Compound  Symmetry  System  Theory  Remark  Result
Hf₂Pt₂Se₃Te₅  No. 8  antimony on the tellurium site (site 4 of 5), 10% Sb doping  rVV10  -  density of states N(E) averaged over approximately EF ± 0.4 eV 0.264 states/eV per atom
Sn₂GeSi  No. 24  antimony on the tin site (next to 2 Ge and 2 Sn), 1 out of 16  DFT (PBEsol)  doubtful  ΔE_sub 0.3 eV
TaCrGaC  No. 187  zirconium on the tantalum site, 1 out of 8  DFT (PBEsol)  -  density of states N(E) averaged over approximately EF ± 0.4 eV 0.650 states/eV per atom; spin polarization P close to the Fermi level 0.76 %; net spin magnetization integrated over the cell 0.249 μ_B; highest spin moment of any atom 0.094 μ_B
ZrAuIn₂  No. 123  -  vdW-DF2  -  density of states N(E) averaged over approximately EF ± 0.4 eV 0.440 states/eV per atom
Ba₅In₂Sn  No. 69  silicon on the tin site, 1 out of 4  DFT (r2SCAN)  -  ΔE_sub 1.2 eV
Cd₃Hg₂Se₅  No. 160  -  DFT (PBEsol)  -  cell volume per atom 28 A^3/atom
PbSn₃Se₄  No. 65  neutral oxygen at an interstitial site, supercell of 32 atoms  OFR2  -  calculated HOMO-LUMO gap 0.000 eV
PdNi₂Sn  No. 123  -  LDA (VWN)  -  density of states N(E) averaged over approximately EF ± 0.4 eV 0.771 states/eV per atom
BeCN₂  No. 119  -  DFT (PBEsol)  -  cell parameter a 2.960 Å; cell parameter along the c axis 8.593 Å; calculated density 2.163 g/cm3; mean NN distance 1.357 Å; mean nearest-neighbour (NN) distance of beryllium for a coordination number of 4 1.743 Å
Ag₂TeS  No. 7  -  DFT (PBEsol)  -  calculated HOMO-LUMO gap 0.122 eV
K₂ZnTe₂  No. 15  neutral zinc monovacancy, supercell of 30 atoms  DFT (r2SCAN)  -  net spin magnetization integrated over the cell 2 μ_B; highest spin moment of any atom 0.289 μ_B
Zr3IrNi2Zn3  P-62m  Mn substituting for Ni, 1 in 6  DFT (r2SCAN)  -  cell parameter a 7.077 Å; cell parameter along the c axis 3.301 Å; average distance from the dopant site to its 9 nearest neighbors 2.650 Å; relative change in mean atomic volume 0.130 %